1. Nb2W2Al11Zn (Cm), far pair: PET-OMAD-S (machine-learned potential) pair interaction energy (negative = attractive) 0.115 eV
2. kyawthuite (BiSbO4), neutral missing O atom (3-fold site), 36-atom supercell, referenced to the pure elements: PBEsol ΔE_f 2.99 eV
3. orthorhombic Co4Cu (No. 71), (001) slab, 12.2 Å slab: LDA mean nearest-neighbor separation 2.367 Å, distance between the top and bottom atomic planes of the slab 10.78 Å, minimum interatomic distance 2.350 Å
4. SrBr2 (Pnma), neutral Br vacancy (3-fold site), 24-atom cell: PBE net magnetic moment of the simulation cell (spin only) 1 μ_B, maximum site-projected spin moment 0.030 μ_B